Simulation summary

[DFT-PBEsol] Hf₄CN(100) (Cmmm), film thickness 3.8 Å: workfunction = 3.9 eV
[HSE06@PBE] trigonal LiNbO₃(11-20), film thickness 5.2 Å: conduction band minimum below the vacuum level = 2.1 eV [expt.: LiNbO3 (R3c): electron affinity 1.5 eV]
[DFT-HSE06] Bi₆Te₅SSe₃, 2D sheet (remark: doubtful: it includes the strain energy of another functional's geometry): mixing enthalpy ΔH_mix with respect to Bi₂Te₂Se and Bi₂S₂Se in the same 2D structure = 11.99 meV per atom
[DFT-PBEsol] Mg₆SeSTe₄ (C2/m), neutral native sulfur interstitial (Sᵢ), 36-atom cell, chemical potentials of the pure elements: energy of formation = 0.4 eV
[DFT-r2SCAN] monoclinic Ag₂CO₃(001), film thickness 14.8 Å: VBM depth below vacuum = 6.5 eV
[EAM (force field)] CoPtCu (P3m1): Hill shear modulus = 50.05 GPa, polycrystalline Young's modulus (Hill) = 136.7 GPa, C11 = 265.8 GPa, C12 = 144.3 GPa, C13 = 112.2 GPa, C33 = 258.3 GPa
[DFT-r2SCAN] YNi₅ (P6/mmm): density of states within about 0.4 eV of the Fermi energy = 0.887 states/eV per atom, near-E_F spin polarization = -53.22 %, highest spin moment of any atom = 0.526 Bohr magnetons
[DFT (LDA)] V₂Cl (C222): density of states within about 0.2 eV of the Fermi energy = 1.051 states/eV per atom, average v_F = 2.285 10⁵ m/s